Calculated properties

* Ir (space group Fm-3m), (111) cleavage with Te replacing Ir atoms at the fracture plane, 1 Te per 4 primitive in-plane unit cells (planar density 3.91 × 10¹⁴ cm⁻²), electrically neutral cell, fracture plane between layers initially 2.22 Å apart: DFT-r2SCAN decohesion energy without relaxation at a separation of 0.25 Å beyond the equilibrium interplanar spacing 0.403 J/m², decohesion energy without relaxation at a separation of 0.45 Å beyond the equilibrium interplanar spacing 0.987 J/m², decohesion energy without relaxation at a separation of 0.65 Å beyond the equilibrium interplanar spacing 1.574 J/m², decohesion energy without relaxation at a separation of 0.9 Å beyond the equilibrium interplanar spacing 2.196 J/m², decohesion energy without relaxation at a separation of 1.4 Å beyond the equilibrium interplanar spacing 3.004 J/m², decohesion energy without relaxation at a separation of 2.2 Å beyond the equilibrium interplanar spacing 3.527 J/m²